{"formula": "Cd2HgS3", "sg": "P3m1", "xc": "Stillinger-Weber (force field)", "second-order elastic constant C44 [GPa]": 31.47, "VRH Poisson's ratio": 0.268, "polycrystalline P-wave velocity [km/s]": 4.359, "vt (polycrystal) [km/s]": 2.455, "Debye temperature (elastic) [K]": 278.3}
{"formula": "CoPdNi", "sg": "P3m1", "xc": "PET-OMat-S (machine-learned potential)", "second-order elastic constant C44 [GPa]": 69.52, "VRH Poisson's ratio": 0.305, "polycrystalline P-wave velocity [km/s]": 5.422, "vt (polycrystal) [km/s]": 2.869, "Debye temperature (elastic) [K]": 411.1}
{"formula": "SnGe7Si2", "sg": "No. 160", "xc": "PET-OMat-S (machine-learned potential)", "second-order elastic constant C44 [GPa]": 37.06, "VRH Poisson's ratio": 0.215, "empirically estimated Vickers hardness [GPa]": 6.121}
{"formula": "Al4P3As", "sg": "No. 160", "xc": "MACE-MPA-0 (machine-learned potential)", "second-order elastic constant C44 [GPa]": 36.97}
{"formula": "PbSnSSe", "sg": "No. 160", "xc": "LDA", "second-order elastic constant C44 [GPa]": 56.18, "VRH Poisson's ratio": 0.254, "polycrystalline P-wave velocity [km/s]": 3.894, "vt (polycrystal) [km/s]": 2.236, "Debye temperature (elastic) [K]": 252.8}
{"formula": "MoSiC2", "sg": "No. 186", "xc": "PET-MAD-S 1.6 (machine-learned potential)", "second-order elastic constant C44 [GPa]": 72.73}
{"formula": "HfCoNiSi2", "sg": "No. 119", "xc": "MACE-MPA-0 (machine-learned potential)", "second-order elastic constant C44 [GPa]": 97.73}
{"formula": "AgCuSn", "sg": "No. 139", "xc": "PET-OMat-S (machine-learned potential)", "second-order elastic constant C44 [GPa]": 15.37, "VRH Poisson's ratio": 0.378, "polycrystalline P-wave velocity [km/s]": 3.481, "vt (polycrystal) [km/s]": 1.544, "Debye temperature (elastic) [K]": 194.9}